Computed values

compound	symmetry	theory	result
triclinic TaSbF₁₀	No. 2	r2SCAN+rVV10 and r2SCAN	electron Frohlich coupling 6.00; hole Frohlich coupling 17.4; mean longitudinal polar phonon 40 meV
triclinic BaBi₆O₄(PO₄)₄	No. 2	DFT (r2SCAN)	electron Frohlich coupling 4.94; electron polaron binding 243 meV; hole Frohlich coupling 7.95; mean longitudinal polar phonon 45 meV
hexagonal Y₃MgAlS₇	No. 173	DFT (r2SCAN)	electron Frohlich coupling 2.31; electron polaron binding 94 meV; electron polaron mass 2.3 m_e; hole Frohlich coupling 1.71; hole polaron binding 69 meV; hole polaron mass 1.4 m_e
triclinic In₄Sn₃O₁₂	No. 2	DFT (r2SCAN)	electron Frohlich coupling 1.20; electron polaron binding 69 meV; electron polaron mass 0.25 m_e; mean longitudinal polar phonon 56 meV
monoclinic SrMgP₃O₂N₅	No. 14	DFT (r2SCAN)	electron Frohlich coupling 2.31; electron polaron binding 157 meV; electron polaron mass 1.1 m_e; hole Frohlich coupling 5.17; hole polaron binding 368 meV; mean longitudinal polar phonon 66 meV
monoclinic ordered AgBSe₀.₅S₁.₅	No. 5	DFT (r2SCAN)	electron Frohlich coupling 0.443; electron polaron binding 16 meV; electron polaron mass 0.40 m_e; hole Frohlich coupling 0.826; hole polaron binding 30 meV; hole polaron mass 1.4 m_e
tetragonal Na₂PdH₄	No. 139	DFT (r2SCAN)	electron Frohlich coupling 2.09; electron polaron binding 75 meV; electron polaron mass 0.66 m_e; hole Frohlich coupling 5.73; mean longitudinal polar phonon 35 meV
monoclinic KInGe₂O₆	No. 15	DFT (r2SCAN)	electron Frohlich coupling 1.59; electron polaron binding 101 meV; electron polaron mass 0.46 m_e; mean longitudinal polar phonon 62 meV